DFT results

Task: estimate the vdW-DF3-opt2 result for an ultrathin sheet of TaHfSe (P4/nmm) (1-layer slab).
Answer: calculated electronic band gap 0.00 eV

Q: What does HSE06 give for InZn2Sb2 (P-3m1)?
A: The calculated electronic band gap is 0.00 eV.

Task: estimate the r2SCAN result for the (100) surface of NaFeF3 (Pnma) (11.3 Å film).
Answer: calculated electronic band gap 1.04 eV

Task: estimate the HSEsol result for PbNi5As (P4/mmm).
Answer: calculated electronic band gap 0.00 eV

Q: What does WC give for In3AgPt2Y3 (10-10) (P-62m) (20.0 Å thick)?
A: The calculated electronic band gap is 0.00 eV.

Q: What does optPBE-vdW give for KBrF6 (R-3m)?
A: The calculated electronic band gap is 4.09 eV.

Task: estimate the HSE06 result for SrCO3 (010) (P2_1/m) (7.6 Å thick).
Answer: calculated electronic band gap 5.44 eV

Q: What does PBEsol+DMFT give for a film with its surfaces parallel to the (110) planes of Al2Co3Mg (approx. thickness 8 Å, In instead of the outermost Al)?
A: The calculated electronic band gap is 0.00 eV.

Q: What does HSE06 give for Ni2TaTiSi4 (Pmm2)?
A: The calculated electronic band gap is 0.00 eV.

Q: What does PBEsol give for PtNa4O4 (I4/m) (remark: doubtful: a missing or small moment may come from starting with too little spin, or none)?
A: The calculated electronic band gap is 0.00 eV.

Task: estimate the PBEsol result for GaSrN (110) (P4/nmm) (10.7 Å thick).
Answer: calculated electronic band gap 0.00 eV

Task: estimate the HSE06 result for InCoIrSc (F-43m).
Answer: calculated electronic band gap 0.00 eV

Task: estimate the HISS result for AuCaAs (P6_3mc) (remark: doubtful: the k-points may have missed a band edge, or a crossing of bands).
Answer: calculated electronic band gap 0.17 eV

Q: What does HSE06 give for Al2PAs (P4/mmm)?
A: The calculated electronic band gap is 0.00 eV.

Task: estimate the HSE06 result for AlGaIrCa (11-20) (R3m) (12.8 Å thick).
Answer: calculated electronic band gap 0.00 eV

Task: estimate the AM05 result for the (100) surface of Mn2AlSi (I4/mmm) (7.5 Å film).
Answer: calculated electronic band gap 0.00 eV

Q: What does r2SCAN-L give for the (10-11) surface of Rh2ZnSn4 (R-3m) (11.1 Å film)?
A: The calculated electronic band gap is 0.00 eV.

Task: estimate the r2SCAN result for Zn3HgCdTe5 (R3m).
Answer: calculated electronic band gap 0.77 eV

Task: estimate the HSE06 result for full-Heusler Ru2TiGe (110) (10.6 Å thick).
Answer: calculated electronic band gap 0.00 eV

Task: estimate the HSE03 result for orthorhombic AlPdY (001) (7.7 Å thick).
Answer: calculated electronic band gap 0.00 eV

Task: estimate the HSE06 result for MnMgF4 (001) (C2/c) (7.3 Å thick).
Answer: calculated electronic band gap 5.21 eV

Q: What does PBEsol give for Sc2Y2Ge2N (100) (I4/mmm) (8.5 Å thick)?
A: The calculated electronic band gap is 0.00 eV.

Task: estimate the HSEsol+SOC result for AgAu2Y3Cd2Mg (Amm2).
Answer: calculated electronic band gap 0.00 eV

Task: estimate the LDA result for NiRh4Ir4 (100) (I4/mmm) (8.0 Å thick).
Answer: calculated electronic band gap 0.00 eV

Task: estimate the LDA result for a film with its surfaces parallel to the (100) planes of Mo2Y2Ge2C (about 9 Å thick, orientation given in the ordered crystal's axes, with niobium in place of the outermost molybdenum).
Answer: calculated electronic band gap 0.00 eV

Task: estimate the HISS result for the (100) surface of Mg2Ag2In (P4/mbm) (3.8 Å film).
Answer: calculated electronic band gap 0.00 eV

Q: What does HSE06 give for CuAu3Hf2 (110) (P4mm) (9.8 Å thick)?
A: The calculated electronic band gap is 0.00 eV.

Q: What does HSE06 give for a film with its surfaces parallel to the (11-20) planes of TlScGeCl6 (about 10 Å thick, orientation given in the ordered crystal's axes, with fluorine in place of the outermost chlorine)?
A: The calculated electronic band gap is 4.23 eV.

Q: What does HSE06 give for C49 TiSi2 (110) (Cmcm) (17.0 Å thick)?
A: The calculated electronic band gap is 0.00 eV.
In experiments on bulk TiSi2 (C49, Cmcm), the band gap is 0 eV (metallic, no gap).

Task: estimate the PBEsol result for Co6NbTi5 (010) (Immm) (9.7 Å thick).
Answer: calculated electronic band gap 0.00 eV

Task: estimate the N12-SX result for AlIn5As6 (10-10) (P31m) (19.1 Å thick).
Answer: calculated electronic band gap 1.33 eV

Task: estimate the HSE06 result for CoLaN3 (100) (P-1) (4.0 Å thick).
Answer: calculated electronic band gap 1.71 eV